First-principles data

Calculations on a 2D sheet of TiHf$_2$S$_5$Se in Cm (3L) with rVV10 yield a VBM depth below vacuum of 6.1 eV. Calculations on the (100) surface of Ta2VO6 in P42/mnm (9.5 Å film) with HSE06 (remark: not the ground state) yield a VBM depth below vacuum of 6.1 eV. With PBEsol, we obtain for orthorhombic K$_2$RbCl$_3$(010) in Immm (9.5 Å thick) a VBM depth below vacuum of 6.2 eV. With r2SCAN, we obtain for the (11-20) surface of Sr3Bi2 in P-3m1 (8.4 Å film) a VBM depth below vacuum of 3.5 eV. Calculations on the Ga$_2$In$_2$BAs$_5$(11$\bar{2}$0) surface in R3m (4.0 Å thick layer) with r2SCAN yield a VBM depth below vacuum of 5.5 eV. With HSE06, we obtain for the (110) surface of KBaSb in F-43m (17.3 Å film) a VBM depth below vacuum of 3.3 eV. With HSE06, we obtain for a (100) slab of Cs$_2$NiH$_4$ (cesium nickel hydride) in I4/mmm (15.2 Å thick layer) a VBM depth below vacuum of 4.1 eV. Calculations on the rocksalt zinc oxide(110) surface in Fm$\bar{3}$m (4.5 Å thick layer) with HSE03 yield a VBM depth below vacuum of 5.5 eV. Measurements on ZnO (P63mc) find an ionisation energy of 7.4 eV. With r2SCAN, we obtain for the ordered CdS$_{0.2}$Se$_{0.4}$Te$_{0.4}$(010) surface in Cm (4.4 Å thick layer) a VBM depth below vacuum of 5.9 eV. Calculations on a (11$\bar{2}$0) slab of BaOsF$_6$ (barium osmium fluoride) in R$\bar{3}$m (3.8 Å thick layer) with r2SCAN+rVV10 yield a VBM depth below vacuum of 5.1 eV. Calculations on the point defect Mo$_{Se}^{0}$ (next to 2 Mo and 1 W) in a sheet of WMo$_2$Se$_6$ (tungsten molybdenum selenide) (simulation box of 27 atoms) with PBEsol (remark: doubtful) yield a VBM depth below vacuum of 4.1 eV. With r2SCAN+D3(BJ), we obtain for a 2D sheet of ordered Hf$_{0.5}$Zr$_{0.5}$SSe in P2$_1$/m (1 layer thick) a VBM depth below vacuum of 6.2 eV. With MS-B86bl, we obtain for an isolated sheet of MnC2O6 in R-3 (2 layers) a VBM depth below vacuum of 7.7 eV. With r2SCAN, we obtain for a (110) slab of LaCoC$_2$ (lanthanum cobalt carbide) in Amm2 (11.8 Å thick layer) a VBM depth below vacuum of 3.0 eV. With HSE06, we obtain for the CuRb$_2$Cl$_2$Br$_2$(110) surface in Cmce (9.8 Å thick layer) a VBM depth below vacuum of 6.7 eV. Calculations on the ordered Hg$_{0.4}$Zn$_{0.6}$Se$_{0.6}$Te$_{0.4}$(11$\bar{2}$0) surface in R3m (4.2 Å thick layer) with HSE12 yield a VBM depth below vacuum of 6.2 eV.